{"compound": "Ta2O5", "space_group": "Cmmm", "system": "Rh substituting for Ta, 1 in 12", "method": "r2SCAN+D3(BJ)", "net spin moment of the cell [μB]": 2, "largest spin moment on one atom [μB]": 0.716}